Calculations on gas-phase elimination of an atomic oxygen anion from ReO₃⁻ to leave ReO₂ with ωB97M-V//ωB97X-D3(BJ) (remark: not checked against measurements) yield a ΔE of dissociation at 0 K of 8.51 eV.
With ωB97M-V//ωB97X-D3(BJ), we obtain for the gas-phase dissociation MoCp2(OH)⁺ → MoCp2⁺ + OH (remark: not checked against measurements) a ΔE of dissociation at 0 K of 3.37 eV.
Calculations on the dissociation of SiH(OH)₂⁺ into SiH(OH)⁺ and OH in the gas phase with ωB97M-V//ωB97X-D3(BJ) (remark: not checked against measurements) yield a ΔE of dissociation at 0 K of 5.79 eV.
Calculations on the AlI⁺ + F dissociation pathway of isolated AlFI⁺ with ωB97M-V//ωB97X-D3(BJ) (remark: not checked against measurements) yield a ΔE of dissociation at 0 K of 5.60 eV.
Calculations on the gas-phase dissociation Co(MeCp)(CO)⁻ → Co(CO) + MeCp⁻ with ωB97M-V//ωB97X-D3(BJ) (remark: not checked against measurements; spin-contaminated) yield a ΔE of dissociation at 0 K of 2.94 eV.
With ωB97M-V//ωB97X-D3(BJ), we obtain for the gas-phase dissociation BMe(OtBu)⁻ → B(OtBu) + CH3⁻ (remark: not checked against measurements) a ΔE of dissociation at 0 K of 2.32 eV.
With ωB97M-V//ωB97X-D3(BJ), we obtain for the gas-phase dissociation SiEt2⁻ → SiEt⁻ + C2H5 (remark: not checked against measurements) a ΔE of dissociation at 0 K of 2.70 eV.
With ωB97M-V//ωB97X-D3(BJ), we obtain for the gas-phase dissociation LaH(NHMe)2⁺ (rearranged) → LaH(NHMe) + NHMe⁺ (rearranged) (remark: not checked against measurements) a ΔE of dissociation at 0 K of 3.77 eV.